Computed values

Ti<sub>2</sub>TaMo<sub>2</sub>(11-20) surface (space group R-3m) / PET-MAD, on structures that it relaxed and DFT didn't (remark: on (11−20), O next to Ta and Ti, H to Mo, Ta and Ti) / MLIP energy of adjacent coadsorbed H<sub>2</sub>O fragments (MLIP-relaxed structures): -3.37 eV